r2SCAN run on MnCo3Ga4 [P4/mmm], +3% uniaxial strain along [001], other dimensions held finished: net spin moment = 0.62 μB per atom
WC run on Ti2Cd [P63/mmc] finished: net spin moment = 0.53 μB per atom
LDA run on Hf3VP4 [P3m1] finished: net spin moment = 0.00 μB per atom
r2SCAN run on ZrWCoSi2 [I-4m2], +3% biaxial strain in the (110) plane finished: net spin moment = 0.48 μB per atom
r2SCAN run on Fe3MnB2 [Fmm2] finished: net spin moment = 1.61 μB per atom
r2SCAN+rVV10 run on TiPt2Se4Te2 [P-3m1], +2% uniaxial strain along [11-20] finished: net spin moment = 0.03 μB per atom
HSE06 run on HfFe5 [F-43m], +3.6% uniaxial strain along [110] finished: net spin moment = 2.05 μB per atom
AM05 run on YMnIr2Al [I-4m2] (remark: not the ground state) finished: net spin moment = 0.71 μB per atom
rVV10 run on HfV3S3Se5 [P3m1], on the lattice of HfSn3S3Se5 finished: net spin moment = 0.27 μB per atom
HSE06 run on SrCoCu2O4 [P4/mmm] finished: net spin moment = 0.27 μB per atom
rSCAN run on Heusler VNi2Sn [Fm-3m] finished: net spin moment = 0.54 μB per atom
PBEsol run on BaCoNiAs2 [I-4m2] finished: net spin moment = 0.17 μB per atom